First-principles data

According to transition-state theory on rev-vdW-DF2//r2SCAN+rVV10, the reaction O-H* + Si(OH)(OtBu)3 → O-Si(OtBu)3* + H2O (Si(OH)(OtBu)3 = tris(tert-butoxy)(hydroxy)silane) on amorphous SiO2 with 4.1 OH per nm² (1.45 nm² cell, gas at 10 Pa) (remark: this method missed its lab check on sticking probabilities; one patch of a glass that a learned potential made; the slab has a lower form; with estimated vibrations) has a log10 of the net rate per site in s⁻¹, ignoring competing reactions (150 °C) of -6.1, a log10 of the net rate per site in s⁻¹, ignoring competing reactions (250 °C) of -5.0, a log10 of the net rate per site in s⁻¹, ignoring competing reactions (350 °C) of -4.8 and a log10 of the net rate per site in s⁻¹, ignoring competing reactions (450 °C) of -4.5.
According to HSE06 on r2SCAN geometries, the 28 Ga atoms in amorphous oxide with a metal composition of In:Ga:Zn = 2:2:1 (quenched structure 6, no defects) (remark: such values missed their lab check; a learned potential made the glass) has a mean size of the quadrupole coupling C_Q of ⁷¹Ga (over all) of 16.9 MHz, a mean size of the quadrupole coupling C_Q of ⁷¹Ga (over the 19 bonded to 4 O) of 17.2 MHz and a mean size of the quadrupole coupling C_Q of ⁷¹Ga (over the 9 bonded to 5 O) of 16.3 MHz.